Calculated properties

1. CaCoMnGe2 (calcium cobalt manganese germanide) in I-4m2, +0.5% biaxial strain in the (001) plane: DFT (PBEsol) lowest optical phonon at the zone centre (negative if imaginary) 116.6 cm⁻¹
2. CuAlSnSe4 in I-4, +2% biaxial strain in the (001) plane: DFT-LDA lowest optical phonon at the zone centre (negative if imaginary) 66.62 cm⁻¹
3. GeF4 in I-43m: PET-OMat-S+D3(BJ) (machine-learned potential) lowest optical phonon at the zone centre (negative if imaginary) 102.4 cm⁻¹
4. CrPd3 intermetallic in Pm-3m, on the lattice of CrRh3: rVV10 lowest optical phonon at the zone centre (negative if imaginary) 162.2 cm⁻¹
5. SnCd3S2Se2 in Cmmm, on the lattice of Pb3SnS2Se2: PET-MAD-S 1.6 (machine-learned potential) lowest optical phonon at the zone centre (negative if imaginary) -118.7 cm⁻¹
6. orthorhombic CuGeO3 in Pmma, +1% biaxial strain in the (001) plane: MACE-MPA-0+D3(BJ) (machine-learned potential) (remark: not the ground state) lowest optical phonon at the zone centre (negative if imaginary) 52.72 cm⁻¹
7. Na2SiTeO6 in R3: r²SCAN+D3(BJ) lowest optical phonon at the zone centre (negative if imaginary) 201.5 cm⁻¹, mean electronic relative permittivity 2.980, long-wavelength refractive index (mean over directions) 1.726, birefringence (extraordinary less ordinary index) -0.189
8. β-MgCl2: r²SCAN+D3(BJ) lowest optical phonon at the zone centre (negative if imaginary) 164.6 cm⁻¹, mean lattice thermal conductivity at 300 K 7.809 W/(m K), lattice thermal conductivity across the c axis at 300 K 10.88 W/(m K), mean lattice thermal conductivity at 300 K with a single isotope of each element 8.003 W/(m K)